Computed values

We ran DFT (r2SCAN) on the (100) surface of tetragonal Al3As2P (#119) (8.0 Å thick) and found that its valence band maximum below the vacuum level is 5.73 eV.
We ran HSE06@PBE on monoclinic Ge3Hf3N8 (#5) and found that its theoretical band gap is 2.92 eV.
When hexagonal ordered W0.5Mo0.5O2 (#187) is calculated with HSE06@PBE, the theoretical largest Eg near the Fermi energy is 1.233 eV and the theoretical gap between the highest occupied and lowest unoccupied levels is 1.233 eV.
We ran RPBE on a neutral indium vacancy in rhombohedral ordered In0.5Ga0.5P0.5As0.5 (#160) (28-site supercell, all Δμ = 0 relative to the elemental phases) (remark: doubtful: it includes the strain energy of another functional's geometry) and found that its formation energy is 1.68 eV.